Computed values

RhRu2La2Ge [C2/m]
functional: DFT (r2SCAN)
formation enthalpy: -0.56 eV/atom

FeTaB [Pnma]
functional: DFT (r2SCAN)
formation enthalpy: -0.56 eV/atom